First-principles data

DFT (LDA) gives monoclinic ordered Mg0.75Zn0.25Pt (space group C2/m) a density of states within about 0.4 eV of the Fermi level of 0.243 states/eV per atom.

DFT (LDA) gives a slab model of the (10-10) surface of NiGe (nickel monogermanide) (about 10 Å thick, with Ru for the outermost Ni) a calculated band gap of 0.00 eV.

r2SCAN+rVV10 gives the (10-10) surface of hexagonal MgCuP (magnesium copper phosphide) (space group P-62m) (16.3 Å film) a surface energy of 1.31 J/m2.

r2SCAN+SOC predicts that tetragonal intermetallic Sr2Rh3PtGa4 (space group P-4m2) has a density of states within about 0.4 eV of the Fermi level of 0.401 states/eV per atom.

hybrid DFT (HSE06) predicts that tetragonal intermetallic Ta3Nb4Mn(110) surface (space group P4/mmm) (6.8 Å film) has a spin polarisation near the Fermi level of -14.84 % and a largest spin moment on one atom of 4.039 μB.

hybrid DFT (HSE06) gives orthorhombic intermetallic Sr3Mg2Au3Sn(010) surface (space group Amm2) (13.5 Å film) a work function of 2.79 eV.

DFT-PBEsol gives trigonal Mg2PbF6 (magnesium lead fluoride) (space group P-31m) a formation energy of -3.15 eV/atom.

DFT-PBEsol predicts that orthorhombic ordered CdTe0.5Se0.5 (space group Pmc21) has a mean electron effective mass of 0.05 m_e.

DFT-PBEsol predicts that hexagonal intermetallic Y2Ni3Cu (space group P63/mmc) has a volume of 15.1 Å³/atom.

DFT (r2SCAN) predicts that substitutional Cl on the C site (site 4 of 4) in trigonal ordered Ta1.75Nb0.25C (space group P3m1) (1 in 16) has a calculated gap between filled and empty levels of 0.000 eV.

DFT (r2SCAN) predicts that the (010) surface of BaCaO2 (space group Pnma) (9.2 Å film) has an ionization energy of 2.34 eV.

PET-OMat-S (machine-learned potential) gives tetragonal intermetallic La4Sc (space group I4/mmm) a bulk modulus of 25 GPa.

DFT-PBEsol predicts that monoclinic Bi3PS3 (space group P21/m) (remark: doubtful: the gap is so narrow that the bands may be inverted) has a mean electron effective mass of 0.09 m_e.

hybrid DFT (HSE06) gives orthorhombic ordered Ba0.5Sr0.5SnO2 (space group Pmm2) a formation energy of -1.99 eV/atom.

DFT (LDA) predicts that As substituting for Te (next to 1 Hg and 3 Mg) in MgHg3SeTe3 (space group R3m) (1 in 12) has a substitution energy of 1.21 eV.

hybrid DFT (HSE06) gives tetragonal CdK2GeSe4(100) surface (space group I-4) (3.8 Å film) a calculated smallest direct gap of 2.549 eV.

PET-OMat-S (machine-learned potential) gives orthorhombic Sc3SiSe2(001) surface (space group Immm) (11.5 Å film) a surface energy of 0.71 J/m2.

MACE-MPA-0 (machine-learned potential) gives trigonal intermetallic Co6Pd (space group P-3m1) a formation energy of 0.06 eV/atom.

PET-OMAD-S (machine-learned potential) gives monoclinic intermetallic Au5Zn2Al2 (space group C2/m) a formation energy of -0.27 eV/atom.

DFT-PBEsol predicts that a slab model of the (100) surface of intermetallic Sc2ZrIn (about 13 Å thick ({110} on the underlying tetragonal axes)) has a lattice constant a of 4.379 Å, a lattice constant b of 9.094 Å, a mean distance to the nearest neighbour of 3.045 Å and a height between the outermost atoms of 10.93 Å.

hybrid DFT (HSE06) predicts that rhombohedral RbYIn2Cl6 (rubidium yttrium indium chloride) (space group R3) has a calculated widest gap near the Fermi level of 4.312 eV and a calculated gap between filled and empty levels of 4.312 eV.

hybrid DFT (HSE06) predicts that the (110) surface of CsZnBr3 (space group C2/m) (7.7 Å film) has an electron affinity of 2.12 eV.

HSEsol gives tetragonal SrRuCoAs2 (strontium ruthenium cobalt arsenide) (space group I-4m2) a density of states within about 0.4 eV of the Fermi level of 0.286 states/eV per atom.

SOGGA gives monoclinic MoWSb3 (molybdenum tungsten antimonide) (space group Cm) a density of states within about 0.4 eV of the Fermi level of 0.482 states/eV per atom and an energy of mixing from Mo2Sb3 and W2Sb3 in the C2/m structure of 1.716 meV/atom.